Task: estimate the HSE06 result for an O vacancy with extra NH, near the a-HfO$_2$/a-In$_2$O$_3$ interface (at a depth of 2.4 Å in amorphous In$_2$O$_3$ from interface 1) (remark: one site in one model; a metastable level; the glass itself may hold the carrier; the passivant doesn't stay bonded at the defect; this method missed its lab check).
Answer: Fermi level above the amorphous In$_2$O$_3$ VBM at which charge states +1 and 0 have equal formation energy 1.66 eV